{"formula": "2D heterostructure MoSTe/W₀.₇₅Mo₀.₂₅Te₂", "xc": "r2SCAN+rVV10 with HSE06 band edges", "remark": "this method failed a lab check: barrier for holes", "barrier height for holes going from W0.75Mo0.25Te2 to MoSTe [eV]": -0.0532}
{"formula": "orthorhombic La₃AlGe", "sg": "Fmmm", "xc": "r2SCAN+rVV10", "r2SCAN+rVV10 work of adhesion to MgO(001) [J m⁻²]": 0.66, "Wad/W_coh with MgO(001) (r²SCAN+rVV10)": 0.31}
{"formula": "orthorhombic Ag₂SO₄(011)/cubic SrTiO₃(110)", "xc": "r2SCAN+rVV10 with HSE06 band edges", "barrier height for holes going from Ag₂SO₄ to SrTiO₃ [eV]": -0.561, "barrier height for electrons going from SrTiO₃ to Ag₂SO₄ [eV]": -0.734}
{"formula": "fcc Ag(100)/rhombohedral AgInO₂(011̄2)", "xc": "r2SCAN+rVV10", "minimum distance across the interface d_min [Å]": 2.27, "interfacial dipole [eV]": -0.381}
{"formula": "hexagonal Hf(101̄0)/cubic ZrN(100)", "xc": "r2SCAN+rVV10", "work of separation [J m⁻²]": 3.10, "minimum distance across the interface d_min [Å]": 2.30, "contact potential difference Φ(Hf) − Φ(ZrN) [eV]": 1.79}
{"formula": "Co(0001) on a La₂O₃(0001) substrate", "xc": "r2SCAN+rVV10 with HSE06 band edges", "electron Schottky barrier [eV]": 1.88}
{"formula": "cubic C(110)/cubic MgTe₂(110), coincidence cell 2", "xc": "r2SCAN+rVV10", "minimum distance across the interface d_min [Å]": 2.20}
{"formula": "tetragonal MnNi₁₂Sb₃", "sg": "P4/mmm", "xc": "DFT-r2SCAN", "computed electronic band gap [eV]": 0.00}
{"formula": "F-43m InP(111)A on P-3m1 Ag2BaS2(0001), fit 2", "xc": "r2SCAN+rVV10", "work of separation [J m⁻²]": 1.18, "minimum distance across the interface d_min [Å]": 2.49, "interfacial dipole [eV]": 0.150}
{"formula": "Pt(001) on a SrHfO₃(001) substrate", "xc": "r2SCAN+rVV10 with HSE06 band edges", "electron Schottky barrier [eV]": 2.67}
{"formula": "Ir(111) on CaCO3(10−14) (calcite structure)", "xc": "r2SCAN+rVV10 with HSE06 band edges", "electron Schottky barrier [eV]": 4.04}
{"formula": "hexagonal WC(101̄0)/orthorhombic LiC(101), coincidence cell 3", "xc": "r2SCAN+rVV10", "minimum distance across the interface d_min [Å]": 2.58, "interfacial dipole [eV]": 0.361}
{"formula": "Ag₀.₅K₀.₅NbO₃/Pb₀.₅Ba₀.₅HfO₃ interface on PrScO₃(001)", "xc": "a dielectric-dependent hybrid + SOC", "barrier height for holes going from Ag0.5K0.5NbO3 to Pb0.5Ba0.5HfO3 [eV]": -0.221, "computed Eg(K₀.₅Ag₀.₅NbO₃) [eV]": 2.70, "computed Eg(Ba₀.₅Pb₀.₅HfO₃) [eV]": 3.96}
{"formula": "Cmcm HfGe2(010) on Fm-3m CdO(100)", "xc": "r2SCAN+rVV10 with HSE06 band edges", "remark": "this method failed a lab check: a barrier's change between two metals on one substrate", "electron Schottky barrier [eV]": -1.06, "hole Schottky barrier [eV]": 1.94}
{"formula": "orthorhombic antiperovskite Ba₃GeO(010)/cubic Si(100)", "xc": "r2SCAN+rVV10 with HSE06 band edges", "barrier height for holes going from Ba₃GeO to Si [eV]": 0.480, "barrier height for electrons going from Si to Ba₃GeO [eV]": -0.0554}
{"formula": "MnPt gate electrode on Al₂O₃", "xc": "DFT-r2SCAN", "remark": "a learned potential made the glass; this method failed a lab check: effective work function on HfO₂", "WF_eff [eV]": 4.83}
{"formula": "bcc Mo(111)/trigonal BaMg₂As₂(0001)", "xc": "r2SCAN+rVV10", "minimum distance across the interface d_min [Å]": 2.66, "interfacial dipole [eV]": 1.09}
{"formula": "fcc Cu(111) on trigonal Ho₂O₂Se(0001)", "xc": "r2SCAN+rVV10 with HSE06 band edges", "remark": "this method failed a lab check: a barrier's change between two metals on one substrate; 4f levels left out", "electron Schottky barrier [eV]": 1.64, "hole Schottky barrier [eV]": 1.32}
{"formula": "cubic TaC(100)/tetragonal HfO₂(001)", "xc": "r2SCAN+rVV10", "remark": "this method failed a lab check: work of separation", "work of separation [J m⁻²]": 2.00}
{"formula": "hexagonal HfB₂(101̄1)/rock-salt MgO(100)", "xc": "r2SCAN+rVV10", "minimum distance across the interface d_min [Å]": 2.28, "interfacial dipole [eV]": 1.81}
{"formula": "Al₀.₂₅Ga₀.₇₅As₀.₁₈₇₅Sb₀.₈₁₂₅/InAs interface on AlSb(001)", "xc": "HSE06 + SOC", "barrier height for electrons going from Al₀.₂₅Ga₀.₇₅As₀.₁₈₇₅Sb₀.₈₁₂₅ to InAs [eV]": -0.843, "barrier height for holes going from Al₀.₂₅Ga₀.₇₅As₀.₁₈₇₅Sb₀.₈₁₂₅ to InAs [eV]": 0.410, "computed Eg(Al₀.₂₅Ga₀.₇₅As₀.₁₈₇₅Sb₀.₈₁₂₅) [eV]": 0.608, "computed Eg(InAs) [eV]": 0.175}
{"formula": "tetragonal V₃B₂(100)/hexagonal Pd₂Si(101̄0)", "xc": "r2SCAN+rVV10", "work of separation [J m⁻²]": 4.36, "minimum distance across the interface d_min [Å]": 2.06, "contact potential difference Φ(V₃B₂) − Φ(Pd₂Si) [eV]": -1.09}
{"formula": "NiAs-type RhTe(101̄0)/hexagonal Ta₂AlC(0001)", "xc": "r2SCAN+rVV10", "work of separation [J m⁻²]": 3.75, "minimum distance across the interface d_min [Å]": 2.58, "contact potential difference Φ(RhTe) − Φ(Ta₂AlC) [eV]": -0.354}
{"formula": "P63/mmc C(0001) on R-3 MgPdF6(21-3-2), fit 2", "xc": "r2SCAN+rVV10 with HSE06 band edges", "remark": "this method failed a lab check: a barrier's change between two metals on one substrate", "electron Schottky barrier [eV]": 0.537, "hole Schottky barrier [eV]": 3.70}
{"formula": "Pd(001) on a CaF₂(111) substrate", "xc": "r2SCAN+rVV10 with HSE06 band edges", "electron Schottky barrier [eV]": 4.37}
{"formula": "orthorhombic Rb₂PtS₂(001)/tetragonal SnO₂(100)", "xc": "r2SCAN+rVV10 with HSE06 band edges", "barrier height for holes going from Rb₂PtS₂ to SnO₂ [eV]": 3.05, "barrier height for electrons going from SnO₂ to Rb₂PtS₂ [eV]": 2.61}
{"formula": "Pnma SrZrO3(001) on Pn-3m Cu2O(110)", "xc": "r2SCAN+rVV10", "minimum distance across the interface d_min [Å]": 1.80}
{"formula": "body-centered tetragonal In(101)/antiperovskite Ti₃AlN(111)", "xc": "r2SCAN+rVV10", "work of separation [J m⁻²]": 2.42, "minimum distance across the interface d_min [Å]": 2.66, "contact potential difference Φ(In) − Φ(Ti₃AlN) [eV]": -0.671}
{"formula": "δ-Ni₂Si(100)/trigonal Te(101̄0)", "xc": "r2SCAN+rVV10", "remark": "this method failed a lab check: work of separation", "work of separation [J m⁻²]": 2.13}
{"formula": "Fd-3m YNi2(110) on Pm-3m Sr3BiN(110)", "xc": "r2SCAN+rVV10 with HSE06 band edges", "remark": "this method failed a lab check: a barrier's change between two metals on one substrate", "electron Schottky barrier [eV]": -0.150}
{"formula": "tetragonal HfTiN₂", "sg": "P4/mmm", "xc": "DFT-r2SCAN", "volume per atom [A^3/atom]": 10.7}
{"formula": "Tl(0001)–monolayer GaS interface", "xc": "r2SCAN+rVV10 with HSE06 band edges", "remark": "this method failed a lab check: a barrier's change between two contacts, against spectra", "electron Schottky barrier [eV]": 0.314, "hole Schottky barrier [eV]": 2.96}